[PET-OMat-S (machine-learned potential)] Sn2Cs2IBr4Cl [P4/mmm, no. 123], 2/2 SL: volume = 41.8 Å³/atom
[WC] Ni2FeMn [I4/mmm, no. 139]: net magnetic moment = 1.80 μB/atom
[PET-OMAD-S+D3(BJ) (machine-learned potential)] Ga2Al2PAs2Sb [Cm, no. 8], 2/2 SL: bulk modulus = 68 GPa
[RPBE] Ge2N2O [Cmc21]: hole mass (harmonic mean over directions) = 1.436 m_e
[HSE06@PBE] Sb2SeTe2, atomically thin sheet, parallel-stacked bilayer, Te on top of Se: calculated smallest direct gap = 0.741 eV
[DFT-r2SCAN] CuCo [P4/mmm, no. 123], 1/1 SL: density of states within about 0.4 eV of the Fermi level = 0.569 states/eV per atom, spin polarisation near the Fermi level = -51.77 %, largest spin moment on one atom = 1.967 μB
[MACE-MPA-0 (machine-learned potential)] CuSr2O2Te [P4/mmm, no. 123]: formation energy = -1.84 eV/atom
[DFT (LDA)] BiSbSe2Te, atomically thin sheet, parallel-stacked bilayer, Se on top of Te: ionization energy = 5.43 eV
[DFT (LDA)] PtTe, atomically thin sheet: work function = 4.79 eV
[DFT-PBEsol] Sn4CuAgNi2 [P2/m, no. 10]: density of states within about 0.4 eV of the Fermi level = 0.421 states/eV per atom
[rev-vdW-DF2] PbHgTe2, sheet, two layers, parallel, Te over a hollow (remark: doubtful): electron affinity = 4.98 eV
[PBE+D3] Sb2Se2Te, atomically thin sheet, 180°-twisted bilayer, Se-on-Sb stacking (remark: doubtful): electron affinity = 3.95 eV
[HSE06@PBE] GaAlIn2N4 [Pm, no. 6], 2/2 SL: calculated band gap = 1.97 eV
[HSE06@PBE] Bi2SeTe2, atomically thin sheet, parallel-stacked bilayer, Te on top of Se (remark: doubtful): electron affinity = 5.00 eV
[SevenNet-l3i5+D3(BJ) (machine-learned potential)] SnO2, sheet, two layers, parallel, O over a deeper O: binding energy of the two layers = 0.292 J/m²
[PBE+D3(BJ)] TiS2, atomically thin sheet: work function = 5.71 eV
[DFT-PBE] Na2Cs2TeS [P4mm, no. 99], 1/1 SL: transverse speed of sound in a polycrystal = 1.568 km/s, elastic Debye temperature = 157.2 K
[MACE-MPA-0 (machine-learned potential)] Ta2AgKO6 [P4/mmm, no. 123], 1/1 SL: volume = 13.0 Å³/atom
[HSE03] Mg3O2Se [P-3m1]: calculated band gap = 0.00 eV
[rev-vdW-DF2] W4S4Se3Te [Pm, no. 6]: hole mass (harmonic mean over directions) = 0.868 m_e
[DFT-PBEsol] TiHfBC [Pmc21, no. 26], 1/1 SL: mean distance from C to its 2 nearest neighbours = 1.710 Å
[DFT-r2SCAN] La2PbSn5 [Pmmm] (remark: doubtful): density of states within about 0.4 eV of the Fermi level = 0.518 states/eV per atom
[DFT-PBEsol] Pb2La3Ca3 [R-3m, no. 166], 1/1 SL: volume = 31.4 Å³/atom
[PBE+D3(BJ)] In2SeS, atomically thin sheet, 180°-twisted bilayer, Se-on-In stacking: lattice constant a = 3.939 Å, mean distance to the nearest neighbour = 2.593 Å, height between the outermost atoms = 13.53 Å, spacing of the two layers' centres = 8.253 Å